Simulation summary

C5H6N2O4 (P-1), +2% biaxial strain in the (010) plane / r2SCAN+D3(BJ)-ATM / theoretical energy band gap: 3.58 eV
tetragonal Ir3MoTa4 (I4/mmm, No. 139), same cell size and shape as Zr4MoIr3 / HSE06 (remark: doubtful: a control may not isolate what it is meant to, or may not be quite as described) / electronic density of states near the Fermi level (within about 0.2 eV): 0.837 states/eV per atom
In3TiSn2N2 (P3m1) / r2SCAN / heat of formation: -0.15 eV atom⁻¹
rhombohedral Rh (R-3m, No. 166), 1.5 GPa / r2SCAN / volume strain ε_V: -0.526 %
trigonal Mn2GeBr6 (P-31c, No. 163) / HSE06 / total magnetic moment per atom: 1.11 μ_B/atom
trigonal Pt6MnTiSc4 (P-3m1, No. 164) / PBEsol+DMFT / theoretical energy band gap: 0.00 eV
orthorhombic PbTlI2Br (Pmmm, No. 47), 1.5 GPa / PBEsol / orientationally averaged effective hole mass (harmonic average): 0.252 m0
orthorhombic Pt2PdCo3 (Amm2, No. 38), ferromagnetic order / PBEsol / total magnetic moment per atom: 1.14 μ_B/atom